α-cristobalite SiO2(101) with 4.9 single silanols per nm², band of the N-N stretch of NH2 bonded to N (one mode per cell) at the reacting site after the step O-MoCl4* + N2H4 → O-MoCl3(NHNH2)* + HCl (earlier: MoCl5 binds at O-H and loses Cl as HCl), 1.6 nm² cell by rev-vdW-DF2 (remark: such values missed their lab check in r2SCAN+rVV10; the product may have lower forms) => ω_harm 1249 cm-1
o-hafnium oxide (Pca21), v_O–H_i center, charge -1, at a 4-fold site of O, C1 symmetry, local vibrational mode: the 3rd highest of 3 by HSE06 at r2SCAN's lattice => harmonic vibrational wavenumber 1033 cm-1